Computed values

Task: estimate the r2SCAN+rVV10 result for the reaction O(surface) + F2(g) → 2 F(surface) + 1/2 O2(g) on F-substituted α-Al₂O₃(11̄02) (initially bare, 4.1 O replaced per nm², 2 F per replaced O) (1.22 nm² surface cell) (remark: not checked against measurements; a rebuilt layer, which a real surface needn't reach).
Answer: mean reaction energy (from zero up to this coverage) -5.45 eV

Q: What does rev-vdW-DF2//r2SCAN+rVV10 give for the reaction 1/2 Br2(g) → Br(surface) on initially bare Ag(111), after adsorbing 13.9 Br per nm² (0.86 nm² cell) (remark: r2SCAN+rVV10 missed its lab check; a rebuilt layer, which a real surface needn't reach)?
A: The mean reaction energy (from zero up to this coverage) is -1.09 eV and the mean reaction energy (from 10.4 per nm² up to this coverage) is -0.84 eV.

Task: estimate the rev-vdW-DF2//r2SCAN+rVV10 result for the reaction 1/2 O2(g) → O(surface) on Ge(111)–Cl (one Cl per surface Ge) after uptake of 0.8 O per nm² (1.25 nm² surface cell) (remark: r2SCAN+rVV10 missed its lab check on metals; a rebuilt layer, which a real surface needn't reach).
Answer: mean reaction energy (from zero up to this coverage) -1.40 eV

Q: What does RPBE//r2SCAN+rVV10 give for the reaction H2O(g) → O(surface) + H2(g) on bare Rh(111) following oxygen adsorption, 12.1 × 10¹⁴ cm⁻² O added (0.75 nm² surface cell) (remark: r2SCAN+rVV10 missed its lab check; a rebuilt layer, which a real surface needn't reach; r2SCAN+rVV10's magnetism here may be an artefact)?
A: The mean reaction energy (from zero up to this coverage) is 1.24 eV.